Calculated properties

r2SCAN+rVV10 run on MoO₂F₂ [Cmcm] finished: C11 = 128 GPa, C12 = 53.4 GPa, C13 = 7.0 GPa, C22 = 130 GPa, C23 = 11.3 GPa, C33 = 40.9 GPa
r2SCAN run on Ti₅VC₄ [C2/m] finished: C46 = 18.4 GPa
r2SCAN run on Dy₂ReB₆ [Pbam] finished: C11 = 483 GPa, C12 = 67.8 GPa, C13 = 109 GPa, C22 = 478 GPa, C23 = 106 GPa, C33 = 420 GPa
r2SCAN+rVV10 run on Nd₂(XeF₂)₅(AsF₆)₆ [C2/m] finished: C11 = 28.9 GPa, C12 = 10.6 GPa, C13 = 17.0 GPa, C22 = 33.2 GPa, C23 = 9.8 GPa, C33 = 22.6 GPa